| formula | symmetry | system | method | remark | result |
|---|---|---|---|---|---|
| TiN(111) with NH adsorbed at 100% of the lattice positions that the next N atoms would occupy | - | Br atom (bonded to Hf; accepting an H bond from N; one of 4 alike) of intact adsorbed HfBr4, at a coverage of 1.08/nm² | r2SCAN+rVV10 | an idealized termination | internuclear distance of the bromine-hafnium bond 2.64 Å; d(H···A) of the H-bond accepted from N 2.21 Å; height above the topmost non-hydrogen atom of the adsorbate-free surface 2.9 Å |
| gaseous TiCl3(OEt) | - | name: trichloro(ethoxo)titanium | binary-encounter-Bethe (BEB) theory on Hartree-Fock orbitals with an ωB97M-V threshold | not checked against measurements | total electron-impact ionization cross section at 12 eV 0.172 Å²; total electron-impact ionization cross section at 15 eV 1.62 Å² |
| the intermediate in the aqueous oxidation of the Ge-Si bond of GeH(OH)2-SiH3 (a cluster model of SiGe) by H2O2 with NH3 | - | 3 further explicit waters, etchant at 1 mol/L, its parts already together, multistep oxidation; at this point: with the bond whole | ωB97M-V/SMD//B3LYP-D4 | - | Ge–Si(leaving group) Wiberg bond index 0.88; central Ge atomic charge (IAO) 0.92 e; IAO charge on the leaving Si 0.57 e |
| a single Co adatom on two layers of pseudomorphic Pt on Ru(0001) | - | - | r2SCAN+rVV10 | this method missed its lab check on metal adatoms; probably depends on the cell's size; the added element's arrangement is assumed; one such structure, met by chance | atomic adsorption energy with respect to the isolated atom, once incorporated into or reconstructing the surface -4.906 eV |
| reaction Rh(EtCp)(chd)* → Rh(chd)* + (EtCp)* on Rh(111) precovered with 10.2 H per nm² | - | 1.57 nm² cell, chd: 1,3-cyclohexadiene | rev-vdW-DF2 | DFT didn't follow the whole path; the saddle is mainly another motion than the bond's breaking | Rh–C distance in the transition state, breaking bond 2.29 Å; absolute value of the transition-state imaginary frequency, frozen slab 38 cm^-1; net atomic Bader charges summed over the adsorbate in the transition state 0.23 e; zero-point energy contribution to the forward activation barrier -0.08 eV |
| bare RuO2(110) surface | - | recoil ejection of O from the surface, single recoil event of 6.021 eV, outermost O knocked outward at 0° to the surface normal, 2 O-Ru bonds to the substrate, 1.18 nm² supercell at 0 K | r2SCAN molecular dynamics | - | largest force drawing O back toward the surface 4.45 eV/Å; upward displacement of the O atom at maximum force 0.62 Å; exit angle relative to the surface normal as the oxygen breaks free 0 °; surface-parallel component of the O kinetic energy at escape 0.00 eV; instantaneous kinetic energy of the substrate atoms as the O breaks clear 0.10 eV; maximum atomic displacement in the slab as the O atom clears the surface 0.12 Å |
| OH on a suspended single layer of MoSe2 | - | adsorbed as the whole molecule, 0.66 per square nanometre | r2SCAN+rVV10 | not checked against measurements; at best metastable, as a reacted form is lower in r2SCAN+rVV10 | adsorption energy E_ads (negative = exothermic) -0.60 eV |
| reaction CoCp(CO)2* → CoCp(CO)* + CO* on Si-terminated CoSi2(111) precovered with 6.1 I per nm² | - | 1.49 nm² of surface per periodic cell | rev-vdW-DF2 | this method missed its lab check on clean surfaces' barriers; the layer rearranges into a higher form than its reference, and a lower one may exist; the search may have missed a lower arrangement of the layer | ETS − EIS, with the adsorbed reactant as initial state 1.33 eV; transition-state energy referenced to the vapor-phase reactant 0.81 eV |
| amorphous In-Zn-O with In:Zn = 2:1 | - | O atom (bonded to 3 In; to 3 In and 1 Zn without the defect; 3.72 Å from the defect) at an O vacancy (charge +2; the missing O was bonded to 3 In; nearest metals In at 2.3 Å, In at 2.3 Å, In at 2.4 Å, Zn at 3.1 Å and In at 3.6 Å) | LAK on r2SCAN geometries | such values missed their lab check; a learned potential made the glass | nuclear quadrupole coupling constant C_Q of ¹⁷O 4.84 MHz |
| gas-phase oxygen atom transfer (OAT) reaction of Co(CH2CHCH2)(CO)2 with N2O forming CoO(CH2CHCH2)(CO)2 and N2 | - | - | ωB97M-V//ωB97X-D3(BJ) | this method missed its lab check on activation energies; a far lower saddle may exist | activation enthalpy ΔH‡ at 298 K for the triplet pathway from isolated reactants 87.4 kJ/mol |
| ordered In0.5Al0.5P | P-4m2 | K substituting for In, atoms exchanged with reservoirs of the pure elements | r2SCAN with HSE06 band edges | not checked against measurements | defect formation enthalpy with the Fermi energy at midgap 3.12 eV; stable charge state q at midgap EF -1 e |
| bare NiO(100) | - | etch step COF2(g) → COF (on 1 Ni and 1 O) + F (on 2 Ni), with the surface's Ni-O parted (COF2 breaking its C-F bond), 1.38 nm² cell | r2SCAN+rVV10 | no Hubbard U; the path starts from an adduct; the saddle covers only a later part of the step; the saddle covers only part of the step; the saddle may be that of another motion | zero-point correction to the activation barrier from the adsorbed state 0.00 eV |
| gaseous Ru(iPrCp) | - | name: (isopropylcyclopentadienyl)ruthenium | G0W0@ωB97X-D3(BJ)//ωB97X-D3(BJ) | not checked against measurements | binding energy of occupied level 25, counted from the highest, with levels of like energy grouped 22.2 eV; binding energy of occupied level 26, counted from the highest, with levels of like energy grouped 25.0 eV; binding energy of occupied level 27, counted from the highest, with levels of like energy grouped 26.4 eV |
| zinc-blende ZnS | F-43m | P on S's site, charge +3, C1 symmetry, local vibrational mode: the 2nd highest of 4 found about its light atoms, mainly a stretch of S-P | r²SCAN | the defect has a further local mode, which wasn't calculated; the cell may be too small | KE(defect P)/KE(mode) 0.48; fraction of the mode's kinetic energy on one S atom 2.19 Å from the defect P atom 0.42; fraction of the mode's kinetic energy on one S atom 2.17 Å from the defect P atom 0.04; angle between ⟨110⟩ and the displacement of the defect P atom 19 ° |
| atomic F on the N-terminated ε-TaN(10-11) surface | - | 8 F* per cell, areal density 9.5 nm⁻², weakest-binding F at its minimum-energy site, other F* staying adsorbed | rev-vdW-DF2 | - | maximum displacement of a substrate atom due to all F atoms in the supercell 0.27 Å; host deformation energy E_def (per cell, all F atoms combined) 1.71 eV |
| (110) surface of molybdenum with a 2×1 superstructure of oxygen in threefold hollows at half-monolayer coverage | - | C atom (in C13H17HfO; bonded to 3 H and C; 3.0 Å above the adsorbate-free surface's top heavy atom) of reacted Hf(MeCp)2Me(OMe) (split into C13H17HfO (on Mo and O) and CH3 (on Mo)), at a coverage of 0.55/nm² | r2SCAN ΔSCF on r2SCAN+rVV10 geometries | its lab check passed, but had no case like this; other products may be lower | EB(C 1s) (EF = 0, calibrated to one experimental line) 285.13 eV |